First-principles data

Sr2Pd6Ge in C2/m, no. 12 by r²SCAN -> states at the Fermi level per eV per atom of its element (Sr 4d) 0.19, states at the Fermi level per eV per atom of its element (Pd 4d) 0.14, states at the Fermi level per eV per atom of its element (Ge 4s) 0.025, states at the Fermi level per eV per atom of its element (Ge 4p) 0.34
Ni5GaTe2 in I4/mmm by r2SCAN+rVV10 -> states at the Fermi level per eV per atom of its element (Ni 3d) 0.38, states at the Fermi level per eV per atom of its element (Ga 4s) 0.005, states at the Fermi level per eV per atom of its element (Ga 4p) 0.10, states at the Fermi level per eV per atom of its element (Te 5s) 0.005, states at the Fermi level per eV per atom of its element (Te 5p) 0.36
CaFeAl11 in C2/m, no. 12 by r²SCAN -> states at the Fermi level per eV per atom of its element (Ca 3d) 0.29, states at the Fermi level per eV per atom of its element (Fe 3d) 1.01, states at the Fermi level per eV per atom of its element (Al 3p) 0.23
AgTeCl in C2/m by r2SCAN+rVV10 -> states at the Fermi level per eV per atom of its element (Ag 4d) 0.18, states at the Fermi level per eV per atom of its element (Te 5s) 0.006, states at the Fermi level per eV per atom of its element (Te 5p) 0.65, states at the Fermi level per eV per atom of its element (Cl 3p) 0.15
Ag2ZnGeTe4 in I-42m by r2SCAN+rVV10 -> states at the Fermi level per eV per atom of its element (Ag 4d) 0.015, states at the Fermi level per eV per atom of its element (Zn 3d) 0.001, states at the Fermi level per eV per atom of its element (Ge 4s) 0.011, states at the Fermi level per eV per atom of its element (Ge 4p) 0.001, states at the Fermi level per eV per atom of its element (Te 5s) 0.001, states at the Fermi level per eV per atom of its element (Te 5p) 0.044
BaSrFeO4 in Cmcm, no. 63 by r2SCAN+U -> states at the Fermi level per eV per atom of its element (Ba 5d) 0.008, states at the Fermi level per eV per atom of its element (Sr 4d) 0.006, states at the Fermi level per eV per atom of its element (Fe 3d) 0.12, states at the Fermi level per eV per atom of its element (O 2p) 0.10
Sr3Ag2Sn4 in C2/m by r²SCAN -> states at the Fermi level per eV per atom of its element (Sr 4d) 0.35, states at the Fermi level per eV per atom of its element (Ag 4d) 0.073, states at the Fermi level per eV per atom of its element (Sn 5s) 0.025, states at the Fermi level per eV per atom of its element (Sn 5p) 0.49
MgAg3Sn in Cmcm, no. 63 by r²SCAN -> states at the Fermi level per eV per atom of its element (Ag 4d) 0.042, states at the Fermi level per eV per atom of its element (Sn 5s) 0.059, states at the Fermi level per eV per atom of its element (Sn 5p) 0.60
CaRh4As12 in Im-3 by r²SCAN -> states at the Fermi level per eV per atom of its element (Ca 3d) 0.22, states at the Fermi level per eV per atom of its element (Rh 4d) 0.55, states at the Fermi level per eV per atom of its element (As 4s) 0.097, states at the Fermi level per eV per atom of its element (As 4p) 0.25
LuIr3B2 in P6/mmm by r²SCAN -> states at the Fermi level per eV per atom of its element (Lu 5d) 0.19, states at the Fermi level per eV per atom of its element (Lu 4f) 0.002, states at the Fermi level per eV per atom of its element (Ir 5d) 0.33, states at the Fermi level per eV per atom of its element (B 2p) 0.13
CaAl6 in P4/nbm, no. 125 by r²SCAN -> states at the Fermi level per eV per atom of its element (Ca 3d) 0.32, states at the Fermi level per eV per atom of its element (Al 3p) 0.22
CoRu3Al4 in I4/mmm, no. 139 by r²SCAN -> states at the Fermi level per eV per atom of its element (Co 3d) 0.84, states at the Fermi level per eV per atom of its element (Ru 4d) 1.03, states at the Fermi level per eV per atom of its element (Al 3p) 0.15
Sr5Al5Bi in P-6m2, no. 187 by r²SCAN -> states at the Fermi level per eV per atom of its element (Sr 4d) 0.083, states at the Fermi level per eV per atom of its element (Al 3p) 0.081, states at the Fermi level per eV per atom of its element (Bi 6s) 0.016, states at the Fermi level per eV per atom of its element (Bi 6p) 0.031
CuCoMn4S8 in F-43m, no. 216 by r²SCAN -> states at the Fermi level per eV per atom of its element (Cu 3d) 0.23, states at the Fermi level per eV per atom of its element (Co 3d) 0.67, states at the Fermi level per eV per atom of its element (Mn 3d) 0.29, states at the Fermi level per eV per atom of its element (S 3p) 0.26
NaTa3N5 in Cmcm, no. 63 by r²SCAN -> states at the Fermi level per eV per atom of its element (Ta 5d) 0.58, states at the Fermi level per eV per atom of its element (N 2p) 0.091
ZrNb2Ru5B2 in Cmmm, no. 65 by r²SCAN -> states at the Fermi level per eV per atom of its element (Zr 4d) 0.21, states at the Fermi level per eV per atom of its element (Nb 4d) 0.33, states at the Fermi level per eV per atom of its element (Ru 4d) 0.19, states at the Fermi level per eV per atom of its element (B 2p) 0.093
Ca2Zn in I4/mcm, no. 140 by r²SCAN -> states at the Fermi level per eV per atom of its element (Ca 3d) 0.65, states at the Fermi level per eV per atom of its element (Zn 3d) 0.004
CuInGa2 in Cmcm by r²SCAN -> states at the Fermi level per eV per atom of its element (Cu 3d) 0.12, states at the Fermi level per eV per atom of its element (In 5s) 0.15, states at the Fermi level per eV per atom of its element (In 5p) 0.27, states at the Fermi level per eV per atom of its element (Ga 4s) 0.15, states at the Fermi level per eV per atom of its element (Ga 4p) 0.27
Sr2CuZnO2Se2 in P3m1, no. 156 by r²SCAN -> states at the Fermi level per eV per atom of its element (Sr 4d) 0.042, states at the Fermi level per eV per atom of its element (Cu 3d) 0.96, states at the Fermi level per eV per atom of its element (Zn 3d) 0.002, states at the Fermi level per eV per atom of its element (O 2p) 0.24, states at the Fermi level per eV per atom of its element (Se 4p) 0.48
Sr4ZnIn2 in R-3m by r²SCAN -> states at the Fermi level per eV per atom of its element (Sr 4d) 0.52, states at the Fermi level per eV per atom of its element (Zn 3d) 0.007, states at the Fermi level per eV per atom of its element (In 5s) 0.013, states at the Fermi level per eV per atom of its element (In 5p) 1.44
TiRh5Al4 in P4/mmm by r²SCAN -> states at the Fermi level per eV per atom of its element (Ti 3d) 1.19, states at the Fermi level per eV per atom of its element (Rh 4d) 0.31, states at the Fermi level per eV per atom of its element (Al 3p) 0.11
CaAsI in P2_1/m, no. 11 by r2SCAN+rVV10 -> states at the Fermi level per eV per atom of its element (Ca 3d) 0.076, states at the Fermi level per eV per atom of its element (As 4s) 0.005, states at the Fermi level per eV per atom of its element (As 4p) 0.11, states at the Fermi level per eV per atom of its element (I 5p) 0.002
LaIrZn in Pnma, no. 62 by r²SCAN -> states at the Fermi level per eV per atom of its element (La 5d) 0.58, states at the Fermi level per eV per atom of its element (La 4f) 0.078, states at the Fermi level per eV per atom of its element (Ir 5d) 0.27, states at the Fermi level per eV per atom of its element (Zn 3d) 0.008
Sc4IrAu2Zn in R-3m by r²SCAN -> states at the Fermi level per eV per atom of its element (Sc 3d) 0.73, states at the Fermi level per eV per atom of its element (Ir 5d) 0.27, states at the Fermi level per eV per atom of its element (Au 5d) 0.12, states at the Fermi level per eV per atom of its element (Zn 3d) 0.012
Pd4Au3Sb in I4/mmm, no. 139 by r²SCAN -> states at the Fermi level per eV per atom of its element (Pd 4d) 0.28, states at the Fermi level per eV per atom of its element (Au 5d) 0.10, states at the Fermi level per eV per atom of its element (Sb 5s) 0.10, states at the Fermi level per eV per atom of its element (Sb 5p) 0.48
Ba3Al2Si4 in C2/m, no. 12 by r²SCAN -> states at the Fermi level per eV per atom of its element (Ba 5d) 0.63, states at the Fermi level per eV per atom of its element (Al 3p) 0.30, states at the Fermi level per eV per atom of its element (Si 3p) 0.17
Mn2Au6Ga in P4_2/mnm, no. 136 by r²SCAN -> states at the Fermi level per eV per atom of its element (Mn 3d) 0.33, states at the Fermi level per eV per atom of its element (Au 5d) 0.078, states at the Fermi level per eV per atom of its element (Ga 4s) 0.088, states at the Fermi level per eV per atom of its element (Ga 4p) 0.50
LaMg16Al12 in I-43m by r²SCAN -> states at the Fermi level per eV per atom of its element (La 5d) 0.71, states at the Fermi level per eV per atom of its element (La 4f) 0.16, states at the Fermi level per eV per atom of its element (Al 3p) 0.33
MnNi3 in P63/mmc by r²SCAN -> states at the Fermi level per eV per atom of its element (Mn 3d) 0.37, states at the Fermi level per eV per atom of its element (Ni 3d) 0.55
MnAsSe in P2_1/c, no. 14 by r²SCAN -> states at the Fermi level per eV per atom of its element (Mn 3d) 0.14, states at the Fermi level per eV per atom of its element (As 4s) 0.012, states at the Fermi level per eV per atom of its element (As 4p) 0.36, states at the Fermi level per eV per atom of its element (Se 4p) 0.14
PuBi2 in Cmcm, no. 63 by r2SCAN+rVV10 -> states at the Fermi level per eV per atom of its element (Pu 6d) 0.28, states at the Fermi level per eV per atom of its element (Pu 5f) 1.74, states at the Fermi level per eV per atom of its element (Bi 6s) 0.027, states at the Fermi level per eV per atom of its element (Bi 6p) 0.26
CoRh2Zn in Fm-3m, no. 225 by r²SCAN -> states at the Fermi level per eV per atom of its element (Co 3d) 1.15, states at the Fermi level per eV per atom of its element (Rh 4d) 0.89, states at the Fermi level per eV per atom of its element (Zn 3d) 0.022